First-principles data

When Ca2MgO3 (P-3m1) is calculated with RPA@r²SCAN, the heat of formation is -3.10 eV atom⁻¹. We ran LDA (VWN) on Zr3Ti2Zn (P4/mmm) and found that its DOS within ~0.2 eV of E_F is 1.461 states/eV per atom. When Pb3SnO6 (R-3) (at 6 gigapascals) is calculated with DFT-r2SCAN, the mean atomic volume is 13.8 Å^3/atom. We ran DFT-r2SCAN on Pb3ZnSe3Te (R3m) and found that its mean atomic volume is 28.9 Å^3/atom.